{"compound": "trigonal YBr", "space_group": "P-3m1", "method": "LDA", "mean density of states in a window of roughly ±0.2 eV centred on EF [states/eV per atom]": 1.380, "mean Fermi speed [10⁵ m/s]": 2.030}
{"compound": "monoclinic FeTi2P2Cl2", "space_group": "Cm", "method": "GGA-PBE", "remark": "doubtful", "mean density of states in a window of roughly ±0.2 eV centred on EF [states/eV per atom]": 0.696}
{"compound": "hexagonal NbO2", "space_group": "P6_3/mmc", "system": "atomically thin sheet, 2 layers", "method": "PBE+D3(BJ)", "mean density of states in a window of roughly ±0.2 eV centred on EF [states/eV per atom]": 0.738}
{"compound": "PdPb2", "space_group": "I4/mcm", "system": "(100) surface, 10.5 Å film", "method": "GGA-PBE", "mean density of states in a window of roughly ±0.2 eV centred on EF [states/eV per atom]": 0.653}
{"compound": "fcc Pt (110) surface", "system": "5.6 Å film", "method": "LDA", "mean density of states in a window of roughly ±0.2 eV centred on EF [states/eV per atom]": 1.978}
{"compound": "monoclinic HfZrS3Te", "space_group": "Cm", "system": "atomically thin sheet, 3 layers", "method": "LDA", "mean density of states in a window of roughly ±0.2 eV centred on EF [states/eV per atom]": 0.118}
{"compound": "rhombohedral TaNbC2 (11-20) surface", "space_group": "R-3m", "system": "6.3 Å film", "method": "GGA-PBE", "mean density of states in a window of roughly ±0.2 eV centred on EF [states/eV per atom]": 0.434}
{"compound": "cubic TaB (001) surface", "space_group": "Fm-3m", "system": "18.4 Å film", "method": "GGA-PBE", "mean density of states in a window of roughly ±0.2 eV centred on EF [states/eV per atom]": 0.186}
{"compound": "Zr2Ga", "space_group": "I4/mcm", "system": "(101) surface, 8.4 Å film", "method": "r²SCAN", "mean density of states in a window of roughly ±0.2 eV centred on EF [states/eV per atom]": 0.972}
{"compound": "VO2", "system": "film with its surfaces parallel to the (100) planes, about 9 Å thick", "method": "LDA", "mean density of states in a window of roughly ±0.2 eV centred on EF [states/eV per atom]": 0.533, "spin polarization around the Fermi energy [%]": 52.38, "largest local magnetic moment (spin contribution) [μ_B]": 0.949}
{"compound": "hexagonal FeSb (11-20) surface", "space_group": "P6_3/mmc", "system": "4.0 Å film", "method": "GGA-PBE", "mean density of states in a window of roughly ±0.2 eV centred on EF [states/eV per atom]": 1.323, "spin polarization around the Fermi energy [%]": -55.51, "largest local magnetic moment (spin contribution) [μ_B]": 2.178}
{"compound": "rhombohedral Cu2Al3 (10-11) surface", "space_group": "R-3m", "system": "4.9 Å film", "method": "GGA-PBE", "remark": "doubtful", "mean density of states in a window of roughly ±0.2 eV centred on EF [states/eV per atom]": 0.287}
{"compound": "Ag", "system": "film with its surfaces parallel to the (0001) planes, about 7 Å thick, with Au for the outermost Ag", "method": "GGA-PBEsol", "mean density of states in a window of roughly ±0.2 eV centred on EF [states/eV per atom]": 0.304}
{"compound": "bcc Tl (111) surface", "system": "9.2 Å film", "method": "RPBE", "remark": "doubtful", "mean density of states in a window of roughly ±0.2 eV centred on EF [states/eV per atom]": 0.260}
{"compound": "cementite-type Pd3P (010) surface", "system": "11.1 Å film", "method": "GGA-PBE", "mean density of states in a window of roughly ±0.2 eV centred on EF [states/eV per atom]": 0.353}
{"compound": "cubic CdO (001) surface", "space_group": "Fm-3m", "system": "11.8 Å film", "method": "PBE+D3(BJ)", "mean density of states in a window of roughly ±0.2 eV centred on EF [states/eV per atom]": 0.051}
{"compound": "CrSi2-type TaGe2 (0001) surface", "system": "13.5 Å film", "method": "rev-vdW-DF2", "mean density of states in a window of roughly ±0.2 eV centred on EF [states/eV per atom]": 0.637}
{"compound": "monoclinic Au6Ag (001) surface", "space_group": "C2/m", "system": "19.1 Å film", "method": "PBE+D3", "remark": "doubtful: the k-mesh, or the interpolation on it, may be too coarse", "mean density of states in a window of roughly ±0.2 eV centred on EF [states/eV per atom]": 0.263}
{"compound": "rhombohedral TaAsBr", "space_group": "R3m", "system": "atomically thin sheet, 2 layers", "method": "GGA-PBEsol", "mean density of states in a window of roughly ±0.2 eV centred on EF [states/eV per atom]": 0.991}
{"compound": "ε-TaN (10-10) surface", "space_group": "P-62m", "system": "16.6 Å film", "method": "GGA-PBE", "mean density of states in a window of roughly ±0.2 eV centred on EF [states/eV per atom]": 0.252}
{"compound": "orthorhombic Al2InGaTe3Se (010) surface", "space_group": "Immm", "system": "11.7 Å film", "method": "LDA", "mean density of states in a window of roughly ±0.2 eV centred on EF [states/eV per atom]": 0.422}
{"compound": "Mn3Sn", "space_group": "P63/mmc", "system": "(0001) surface, 4.2 Å film", "method": "GGA-PBE", "mean density of states in a window of roughly ±0.2 eV centred on EF [states/eV per atom]": 1.253, "spin polarization around the Fermi energy [%]": 14.39, "largest local magnetic moment (spin contribution) [μ_B]": 3.041}
{"compound": "orthorhombic FeNiB2", "space_group": "Pmn2_1", "method": "GGA-PBE", "remark": "doubtful", "mean density of states in a window of roughly ±0.2 eV centred on EF [states/eV per atom]": 0.267}
{"compound": "orthorhombic Fe3Co (100) surface", "space_group": "Pmma", "system": "7.9 Å film", "method": "LDA", "mean density of states in a window of roughly ±0.2 eV centred on EF [states/eV per atom]": 1.013, "spin polarization around the Fermi energy [%]": -11.60, "largest local magnetic moment (spin contribution) [μ_B]": 2.630}
{"compound": "FeNiB", "space_group": "Fmmm", "system": "(110) surface, 3.6 Å film", "method": "LDA", "mean density of states in a window of roughly ±0.2 eV centred on EF [states/eV per atom]": 1.029, "spin polarization around the Fermi energy [%]": -47.23, "largest local magnetic moment (spin contribution) [μ_B]": 2.561}
{"compound": "trigonal Co2NiSi6 (11-20) surface", "space_group": "P-3m1", "system": "7.5 Å film", "method": "r2SCAN+rVV10", "mean density of states in a window of roughly ±0.2 eV centred on EF [states/eV per atom]": 0.507}
{"compound": "tetragonal PtBi2", "space_group": "I4/mmm", "method": "GGA-PBEsol", "mean density of states in a window of roughly ±0.2 eV centred on EF [states/eV per atom]": 0.439, "mean Fermi speed [10⁵ m/s]": 7.542, "Hill-averaged shear modulus GH [GPa]": 17.45, "E_Hill [GPa]": 48.03, "C11 [GPa]": 95.25, "C12 [GPa]": 71.39}
{"compound": "orthorhombic WTiO4 (100) surface", "space_group": "Cmmm", "system": "13.3 Å film", "method": "GGA-PBEsol", "mean density of states in a window of roughly ±0.2 eV centred on EF [states/eV per atom]": 0.492}
{"compound": "Si2C3", "system": "film with its surfaces parallel to the (001) planes, about 8 Å thick, with Sn for the outermost Si", "method": "GGA-PBE", "mean density of states in a window of roughly ±0.2 eV centred on EF [states/eV per atom]": 0.192}
{"compound": "MnP-type PdSi", "space_group": "Pnma", "system": "(010) surface, 6.9 Å film", "method": "LDA", "mean density of states in a window of roughly ±0.2 eV centred on EF [states/eV per atom]": 0.370}
{"compound": "hexagonal ZrN", "space_group": "P6_3/mmc", "method": "r²SCAN", "mean density of states in a window of roughly ±0.2 eV centred on EF [states/eV per atom]": 0.252}
{"compound": "tetragonal Zr4AuP (101) surface", "space_group": "P4/mcc", "system": "4.1 Å film", "method": "GGA-PBEsol", "mean density of states in a window of roughly ±0.2 eV centred on EF [states/eV per atom]": 1.051}